| Formula | Case | Functional | Remark | Result |
|---|---|---|---|---|
| rock salt Zn0.67Mg0.33O with S on 2.08% of the anion sites | stress-free, one quasi-random Zn32Mg16O47S cell | PBEsol | not checked against measurements | cell length a 4.268 Å |
| Al,Gd-codoped polar orthorhombic (Pca2_1) Hf0.5Zr0.5O2 with Al on 3.12% and Gd on 3.12% of the cation sites and compensating vacancies on 1.56% of the O sites | zero external stress, random alloy modelled by one Hf15Zr15AlGdO63 SQS | r2SCAN+rVV10 | not checked against measurements | cell length a 5.258 Å; b-axis lattice parameter 5.051 Å; lattice parameter c 5.083 Å |
| zinc blende AlN with Sr on 16.7% of the cation sites and Hf on 16.7% of the cation sites | stress-free, one quasi-random Al32Sr8Hf8N48 cell | r²SCAN | not checked against measurements | cell length a 4.650 Å |
| zb-Zn0.67Mg0.33O:In with In on 12.5% of cation sites and compensating cation vacancies on 6.25% | zero external stress, random alloy modelled by one Zn23Mg16In6O48 SQS | r2SCAN+rVV10 | not checked against measurements | cell length a 4.567 Å |